AsCsZn [C2/m, No. 12] by PET-MAD-S 1.6+D3(BJ) (machine-learned potential) -> bulk modulus B_0 23 GPa